a-Ga-Zn-O (cation ratio Ga:Zn = 1:5), O atom (bonded to 1 Ga and 3 Zn; 2.98 Å from the defect) at an O vacancy (charge 0; the missing O was bonded to 4 Zn; nearest metals Zn at 1.6 Å, Zn at 1.7 Å, Zn at 1.9 Å, Zn at 2.4 Å and Zn at 3.1 Å) / DFT (r2SCAN) (remark: such values missed their lab check; a learned potential made the glass; the sign means little, as η is near 1) / NQCC C_Q for ¹⁷O 2.91 MHz / electric-field-gradient (EFG) asymmetry η 0.90
C (No. 227), Be_C-O_C complex, charge -2, atom: Be with 1 O at 1.59 Å and 3 C at 1.64 to 1.65 Å, part of the defect / PBEsol ΔSCF on r2SCAN geometries (remark: such values missed their lab check, which had only other elements; one k-point can split like atoms by about 0.3 eV) / Be 1s XPS chemical shift vs. Be on the C site (q = -2) 1.64 eV
the reaction H2* → 2 H* on Ru(10-15) precovered with 2.4 acac per nm², 1.69 nm² cell, acac: acetylacetonate / optB88-vdW//rev-vdW-DF2 (remark: the same calculation in rev-vdW-DF2 missed its lab check on clean surfaces' barriers; it may split as it lands) / activation energy from the adsorbed reactant 0.12 eV
amorphous In-Ga-Zn oxide (In:Ga:Zn = 1:3:6), Ga atom (with a share of the trapped electrons; neighbours O at 1.85, 1.86 and 1.93 Å; nearest metal Ga at 2.37 Å; 2.02 Å from the defect) at an O vacancy (charge 0; the missing O was bonded to 2 Ga and 1 Zn; nearest metals Ga at 1.0 Å, Ga at 2.0 Å, Zn at 2.4 Å, Zn at 3.1 Å and Zn at 3.6 Å) / DFT (r2SCAN) (remark: a learned potential made the glass) / defect-induced increase in the s-electron population of the atom's sphere 0.09
interstitial H near the GeO2/Ge(001) interface, 0.3 Å from interface 1 in a-GeO2, bonded to 1 O for q = +1 and to 1 Ge for q = -1 / TASK (remark: one site in one model; includes a wider rearrangement of the stack; the same calculation in HSE06 missed its lab check) / Et − Ev (+1/-1), Ge 0.33 eV
Co(iPr-amd)2 adsorbed on Co/Si-terminated CoSi(100) precovered with 0.6 iPr-amd per nm², 1.56 nm² cell, iPr-amd: N,N'-diisopropylacetamidinate / rev-vdW-DF2 (remark: this method missed its lab check on clean surfaces; an adsorbed state may be short-lived; close to its periodic image, so may depend on the cell's size) / E_ads − E_ads(clean surface), positive if weaker 1.45 eV
substitutional Be on the Mo site in amorphous MoN, averaged over the different sites / PBEsol on r2SCAN geometries (remark: not checked against measurements; a learned potential made the glass; other atoms move most in some hops; sites were chosen for an easy hop of the host's atom) / ΔE‡ for the hop into a neighboring Mo vacancy 0.55 eV
interstitial H in amorphous In-Ta oxide (In:Ta = 5:1), 12 sampled sites that can trap electrons, Fermi level at the conduction band minimum / HISS (remark: a learned potential made the glass; not checked against measurements; single trapped electrons weren't searched, and may be lower in hybrids) / fraction of sites with thermodynamically stable charge state +1 83 % / fraction of sites with thermodynamically stable charge state -1 17 %
reaction Ru(EtCp)2(g) + AlH3(N(CH3)3)(g) → RuAl(s) + 23/18 EtCpH(g) + 1/18 N(CH3)3(g) + 17/18 CH3NCH2(g) + 3 C2H4(g), EtCpH: 1-ethylcyclopentadiene / ωB97M-V with measured sublimation enthalpies and rev-vdW-DF2's formation energy of the solid (remark: this method missed its lab check) / ΔrH(298 K) 1.28 eV
bare Mo(110) slab, one impact of a neutral 50 eV Ar atom, 0° off normal, aimed 0.1 Å from the uppermost Mo, initial line of flight 0.10 Å from top Mo and 1.47 Å from Mo at depth 2.1 Å, T_sub = 0 K / PBEsol on r2SCAN geometries (remark: not checked against measurements; not converged with the k-mesh; one trajectory, not a mean) / post-impact energy of the relaxed slab and all species leaving it, kinetic energy excluded, with respect to the original slab and the isolated projectile 3.04 eV
Hf (No. 194), C_i defect, energetically preferred site, surrounded by 6 Hf, C chemical potential set by diamond / DFT (r2SCAN) (remark: this method missed its lab check on heats of solution) / solution energy without ZPE correction -2.16 eV
F_O defect in a-Ga-Zn-O (Ga/Zn = 5/1), charge -1, as a fluoride ion, with two electrons trapped near it, with F bonded to Ga at 1.81 Å / DFT (r2SCAN) (remark: a learned potential made the glass) / largest harmonic vibrational wavenumber with only the defect atoms free to move 519 cm^-1 / AIM charge q(F) of that atom -0.79 e
α-quartz SiO2(0001) with 9.7 geminal silanols per nm², ordered monolayer of the silanetriol C11H27NO3Si (O-H* + R-Si(OH)3 → O-Si(OH)2R* + H2O, R = 11-aminoundecyl), 3.25 molecules per nm², 2 per cell / rev-vdW-DF2 (remark: this kind of calculation missed its lab check; the silanes aren't cross-linked) / monolayer thickness d between the uppermost atoms of the uncoated substrate and of the molecules, neglecting H 11.2 angstrom
non-polar orthorhombic (Pbcn) HfO2 with Se on 3.12% of the anion sites, σ = 0, Hf32O62Se2 supercell / r2SCAN+rVV10 / Q_Bader(Hf), mean 2.72 e / Q_Bader(O), mean -1.37 e / Q_Bader(Se), mean -1.08 e
clean GaN(10-10), reaction C3H8(g) → CH(CH3)2* + H* (dissociative adsorption; CH(CH3)2 goes to the Ga atom and H to the N atom) at two top atoms that face each other across a trough (bare Ga and bare N), 1.32 nm² cell / transition-state theory on RPBE//r2SCAN+rVV10 (remark: r2SCAN+rVV10 missed its lab check on barriers) / log10 r (r in s⁻¹ per free site), from the gas phase at 1 Torr and 700 °C -4.6 / log10 r (r in s⁻¹ per free site), from the gas phase at 1 Torr and 900 °C -3.4 / log10 r (r in s⁻¹ per free site), from the gas phase at 1 Torr and 1100 °C -2.6
Ir-site Ta at the [1-10] symmetric tilt Σ3 (112) grain boundary in CsCl-type IrAl, one solute per 0.88 nm² of boundary area / DFT (r2SCAN) (remark: not checked against measurements) / solute binding energy at the most stable site relative to a substitutional site in bulk IrAl, negative if bound -1.06 eV